Calculated properties

At the r2SCAN+rVV10 level, the band of the antisymmetric C-H stretch of CH3 bonded to C (12 modes per cell) at the reacting site after the step O-H* + Hf(OiPr)4 → O-Hf(OiPr)3* + iPrOH on α-cristobalite SiO2(101) slab bearing 4.9 single silanols (≡Si-OH) per square nanometer of surface (1.6 nm² per periodic cell) (remark: such values missed their lab check in r2SCAN+rVV10; the product may have lower forms) shows a harmonic wavenumber (intensity-weighted mean) of 3098 cm-1, an anharmonic wavenumber (Morse estimate) of 2970 cm-1 and a harmonic wavenumber with D in place of H of 2294 cm-1.